Computed values

- Cu3SiTe (P21): r2SCAN+rVV10 volume 17.3 Å³/atom